Computed values

Within r2SCAN + spin-orbit coupling, orthorhombic Lu₅Au₂Te₂ [Cmce] (r²SCAN geometry, b < c < a setting) (remark: without dispersion, so weakly bound layers or chains may lie too far apart) is found to have a specific Sharvin conductance, (111) plane of 0.168 ×10¹⁵ S/m².
the gas-phase reaction AlMe2(OEt) → AlHMe2 + MeCHO was studied in CCSD(T)//PBE0-D3(BJ) (remark: not checked against measurements; the saddle lies below the separated products), where its one-step enthalpic barrier at 298 K equals 160.5 kJ mol⁻¹.
Methoxo(methyl)bis(methylcyclopentadienyl)hafnium adsorbed on a full inhibitor layer of 3-hexyne (bound by hexyne → C6H9* + ½ H2; 3.4 per nm²), less one molecule per cell, on bare W(110) (1.48 nm² cell, gas at 10 Pa) was studied in transition-state theory on r2SCAN+rVV10 (remark: not checked against measurements; with estimated vibrations), where its log10 θ_eq of the intact molecule at 250 °C, neglecting reactions equals -6.4.
A pair made of Be at a substitutional site and O at a substitutional site in cubic C (carbon) [Fd-3m] (charge -2, Cs symmetry, atom: the defect's Be, with 1 O and 3 C as neighbours) was studied in r²SCAN, where its largest wavenumber from the one-atom partial Hessian (rest of the lattice frozen) equals 1001 cm^-1, its second-highest vibrational wavenumber from the single-atom partial Hessian (all other atoms frozen) equals 962 cm^-1 and its Einstein wavenumber along the softest principal axis (all other atoms fixed) equals 818 cm^-1.
Hf(CH₃NCH₂)(N(CH₃)₂)3 adsorbed on the mixed Hf/N termination of HfN(100) was studied in rev-vdW-DF2 (remark: this method missed its lab check; the program warned about an electronic state), where its ΔE_f [Hf(s), CH₄(g), NH₃(g), H₂(g) reference] equals 2.24 eV.
Within r2SCAN-D4//ωB97X-D3(BJ), the gas-phase dissociation isoprene → CH2CHCCH2 + CH3 (parent molecule: 2-methyl-1,3-butadiene) (remark: not checked against measurements) is found to have a bond cleavage energy at 0 K of 3.41 eV.
Within harmonic transition-state theory on r2SCAN+rVV10//rev-vdW-DF2, the Co(0001)-mediated cleavage SiH₃N(C(CH₃)(NCH(CH₃)₂))(CH(CH₃)₂)_ads → iPr-amd_ads + SiH₃_ads (iPr-amd: N,N'-diisopropylacetamidinate) (remark: the same calculation in rev-vdW-DF2 missed its lab check on barriers; the path may rise further; it probably has a faster way to split; only an estimate, as no saddle converged; further bonds break past the saddle) is found to have a log10 k_fwd (s⁻¹) at 200 °C of 9.0, a log10 k_fwd (s⁻¹) at 300 °C of 9.4, a log10 k_fwd (s⁻¹) at 400 °C of 9.7, a log10 of the backward rate constant in site⁻¹ s⁻¹ at 300 °C and unit coverages of -10.1 and a log₁₀ of the surface reaction probability per collision from the gas phase at 300 °C of -2.3.
Interstitial Ar in beta-Ga2O3 [C2/m] was studied in r²SCAN (remark: the guest may have taken a host atom's site), where its d_min(Ar–O), q = +2 equals 2.57 Å.
the gas-phase formation of Ti(SiH₃)Br₃ and HBr from TiBr₄ and SiH₄ by silylation was studied in PW6B95-D3(BJ)//ωB97X-D3(BJ) (remark: not checked against measurements), where its ΔH‡(298 K) relative to separated reactants on the singlet surface equals 181.6 kJ mol⁻¹.
the C11b MoSi₂(110) homojunction with an interfacial oxygen coverage of 2.8 atoms/nm² (lower layer first, close-packed rows parallel) was studied in PBEsol + Landauer transport (remark: the same calculation in r2SCAN missed its lab check on sharp joins of pure metals; an idealized interface; sensitive to the cell, as the crystal has few channels), where its specific resistance equals 2.57 fΩ m², its ⟨R⟩, average electron reflection probability equals 23.7 % and its Landauer conductance per unit cross-sectional area equals 0.09238 ×10¹⁵ S/m².
Within GGA-PBEsol, rutile TiO2 with 1 Si for Ti in 8 formula units ((110) film clamped to the lattice of SnO2, space group P1, the ideal rutile cell's axes a ≤ b, single domain at 0 K and fixed strain) (remark: the same calculation in r2SCAN+rVV10 missed its lab check; for one orientation of the dopants; the cell is polar, so this may be a frozen ferroelectric's response; undoped rutile TiO2 comes out much too soft) is found to have an out-of-plane dielectric constant between fields of ±1 MV/cm of 35.8, an induced OOP polarization at 1 MV/cm (dielectrically stiffer sense) of 3.08 μC cm⁻² and an out-of-plane W_st at 1 MV/cm (stiffer field polarity) of 1.54 J/cm³.
Within rev-vdW-DF2//r2SCAN+rVV10, the reaction Mo(PhEt)2 → Mo(PhEt)* + PhEt (Mo(PhEt)2 = bis(ethylbenzene)molybdenum) on a-SiO₂ with an OH site density of 4.1 sites/nm² (1.45 nm² periodic slab model) (remark: r2SCAN+rVV10 missed its lab check on barriers; a lower path may exist; from a constrained structure, not a true saddle; one patch of a glass that a learned potential made; the slab has a lower form) is found to have an activation barrier relative to the adsorbed state of 2.29 eV and an E_TS relative to the separated reactants of 1.22 eV.
cyclo[CH2CH2CH2CHCH] adsorbed on Ru(10-15) was studied in rev-vdW-DF2 (remark: this method missed its lab check on binding energies), where its adsorption free energy in the harmonic approximation at 200 °C and 10 Pa equals -0.67 eV, its adsorption free energy in the harmonic approximation at 300 °C and 10 Pa equals -0.40 eV and its adsorption free energy in the harmonic approximation at 400 °C and 10 Pa equals -0.13 eV.
an extra Cu atom in phosphosilicate glass with one P to eight Si (charge -1, Fermi level at mid-gap, mean over cells' lowest sites) was studied in PBEsol on r2SCAN geometries (remark: not checked against measurements; the glass is a bond-switching model), where its dissolution energy relative to bulk Cu equals 2.78 eV and its incorporation energy relative to an isolated Cu atom equals -1.29 eV.
Within r2SCAN+rVV10, tetrakis(dimethylamido)hafnium adsorbed on AlN(0001), with NH2 on three in four of the top Al atoms and NH3 on the rest (1.00 nm² cell) (remark: the polar slab has an unscreened field) is found to have a nearest molecule-to-surface H-H distance of 2.07 Å and a total Bader charge of the adsorbed molecule of 0.00 e.
Within ωB97X-D3(BJ), gaseous HfOCl2⁻ (doublet, anion of: dichlorooxohafnium) is found to have a Hf-O internuclear distance of 1.776 Å, a distance between the central Hf atom and a coordinating Cl atom of 2.445 Å, a Cl–Hf–Cl angle of 120 ° and a θ_Cl-Hf-O of 114 °.
Within transition-state theory on r2SCAN+rVV10, the reaction O-H* + Ru(C6H6)(chd) → O-Ru(chd)(C6H6·H)* (Ru(C6H6)(chd) = (benzene)(1,3-cyclohexadiene)ruthenium) on a-Al₂O₃ with an OH site density of 7.2 sites/nm² (in-plane cell area 1.11 nm², pressure of the gas 10 Pa) (remark: this method missed its lab check on sticking probabilities; a lower path may exist; includes a surface proton's move; one patch of a glass that a learned potential made; the slab has a lower form; with estimated vibrations) is found to have a log10 of the prefactor of the reaction from the adsorbed state in s⁻¹ at 250 °C of 11.2 and a log10 of the rate constant from the adsorbed state in s⁻¹ at 250 °C of -7.3.
Within r2SCAN + a Boltzmann size-effect model, tetragonal Pt₅AgSi [P4/mmm] ((111) single crystal, in-plane transport perpendicular to [1-10], fully diffuse surface scattering (p = 0)) (remark: not checked against measurements; its bulk resistivity comes from a calculation that missed its lab check) is found to have a 295 K resistivity of a 5 nm-thick film of 22.9 uOhm cm, a 295 K resistivity of a 10 nm-thick film of 19.0 uOhm cm and a 295 K resistivity of a 20 nm-thick film of 16.8 uOhm cm.
Within RPBE//r2SCAN+rVV10, the reaction CH3* + H* → CH4(g) (recombinative desorption) at neighbouring atoms of two dimers in one row (Si-CH3 and Ge-H) on otherwise clean Si(001)-2×1 (2.36 nm² cell) (remark: r2SCAN+rVV10 missed its lab check on barriers) is found to have an activation energy E_a of 2.26 eV and a reverse activation energy from the adsorbed products of 1.69 eV.
Within transition-state theory on optB88-vdW//r2SCAN+rVV10, the reaction MoCl5 → MoCl4* + Cl* at a full inhibitor layer of 3-hexyne (bound by hexyne → C6H9* + ½ H2; 2.7 per nm²) on clean copper (111) surface (in-plane cell area 1.48 nm², pressure of the gas 10 Pa) (remark: not checked against measurements; from a constrained structure, not a true saddle; the inhibitors move aside, over an unknown barrier; with estimated vibrations) is found to have a log10 of the reverse rate constant in s⁻¹ at 400 °C of 12.0 and a log10 of the site-normalised forward rate (s⁻¹) at 400 °C, reverse step neglected of 4.1.
Within harmonic transition-state theory on RPBE//rev-vdW-DF2, the reaction Ti(NH3)I4* → Ti(NH2)I4* + H* on N/Ti-terminated TiN(100) is found to have a log10 k_fwd (s⁻¹) at 200 °C of -3.7, a log10 k_fwd (s⁻¹) at 300 °C of -1.0, a log10 k_fwd (s⁻¹) at 400 °C of 0.9 and a log10 of the backward rate constant in site⁻¹ s⁻¹ at 300 °C and unit coverages of 4.6.
the gas-phase dissociation C6H5F → C6H4F (SMILES Fc1[c]cccc1) + H (parent molecule: fluorobenzene) was studied in B2GP-PLYP-D3(BJ)//ωB97X-D3(BJ) (remark: not checked against measurements), where its bond cleavage energy at 0 K equals 4.89 eV.
Within a collision-limit estimate on r2SCAN-D4//PBE0-D3(BJ), the gas-phase reaction InH3(NCMe) → InH3 + MeCN (NCMe: acetonitrile) (remark: not checked against measurements) is found to have a log10 of an upper bound on the high-pressure rate constant in s⁻¹ at 200 °C of 9.7, a log10 of an upper bound on the high-pressure rate constant in s⁻¹ at 300 °C of 10.8 and a log10 of an upper bound on the high-pressure rate constant in s⁻¹ at 400 °C of 11.6.
Within ωB97X-D3(BJ), gaseous SnH3(OMe) (name: trihydrido(methoxo)tin) is found to have a zero point energy (ZPE) of 1.695 eV.